Calculated properties

TASK gives a silicon vacancy (V_Si) in the vicinity of the Si(111)-Si₃N₄ interface (3.7 Å into Si from interface 1, 4-fold Si-coordinated site) (remark: one site in one model; shallow levels aren't counted; the defect moves or rebonds away from this site) a stable charge state q for EF = EV (Si) of 0.00 e and a charge state of lowest formation energy at the Si conduction band minimum of -1 e.